Crystal; Space group; Functional; Result
SnBrF; P21; r2SCAN+rVV10; "lowest optical vibration at Γ 50 cm⁻¹; highest vibration at Γ, with the longitudinal shift 422 cm⁻¹; least principal static permittivity 12.73"
potassium magnesium tin iodide K2MgSnI6; P312; r2SCAN+rVV10; "lowest optical vibration at Γ 33 cm⁻¹; highest vibration at Γ, with the longitudinal shift 208 cm⁻¹"